DFT results

Crystal & Symmetry & Functional & Result \\
\hline
GaIrV & P-62m & DFT (r2SCAN) & quadrupole coupling size (Ga) 35.4 MHz; highest NQR line (Ga) 17.7 MHz \\
Co6Mn5Cr & Immm & DFT (r2SCAN) & mean Bader basin volume (Cr) 10.5 Å³; mean Bader basin volume (Mn) 10.9 Å³; mean Bader basin volume (Co) 12.7 Å³ \\
ScNiKF6 & Imma & r²SCAN+U & nearest neighbours (Ni–F) 1.95 Å; nearest neighbours (Sc–F) 2.00 Å; nearest neighbours (K–F) 2.59 Å \\
C12H10Br4Hg2N4 & P-1 & r²SCAN+rVV10 & formation energy -0.05 eV per atom \\
Mn2Ca3Si4O14 & C2/c & hybrid DFT (HSE06) & calculated band gap 3.78 eV \\
Pd6AgAu & P4/mmm & hybrid DFT (HSE06) & calculated band gap 0.00 eV \\
ScVO4 (scandium orthovanadate) & P2/c & DFT (r2SCAN) & nearest neighbours (V–O) 1.71 Å; nearest neighbours (Sc–O) 2.09 Å \\
Ba3Mg2Cu2Sb4 & P-3m1 & r²SCAN+rVV10 & energy above hull 8 meV/atom; cohesive energy 3.59 eV/atom; density 5.38 g/cm³; formation energy with spin-orbit coupling -0.885 eV/atom \\